Simulation summary

Q: What does PBEsol ΔSCF on HSE06 geometries give for an O atom (bonded to 2 Si at 1.60 to 1.66 Å with an angle of 157°; 3.1 Å from the defect's centre; 0.7 Å into the amorphous SiO2 from the interface) at a Si dangling bond (backed by two Si and one Ge) (charge -1; 0.3 Å into the Si0.75Ge0.25 from the interface) in a stack of nitrided SiO2 on Si0.75Ge0.25(110) strained to Si (remark: atoms' shifts narrowly missed their lab check; one small model of the interface)?
A: The oxygen 1s binding energy minus its average over the interior of the amorphous SiO₂ lacking the defect is -1.40 eV, the O 1s binding energy shift due to initial-state effects, relative to the line averaged over the interior of the amorphous SiO₂ before the defect is introduced is -0.41 eV and the final-state contribution to the O 1s core-level shift relative to the mean line inside defect-free amorphous SiO₂ is -0.99 eV.

Q: What does RPBE//rev-vdW-DF2 give for the reaction Ru(acac)2(CO)2* + O* → Ru(acac)2(CO)* + CO2* on Ru(0001) precovered with 7.5 O per nm² (1.59 nm² cell, acac: acetylacetonate) (remark: only an estimate, as no saddle converged)?
A: The ΔE‡ from the separately adsorbed reactants is 2.09 eV.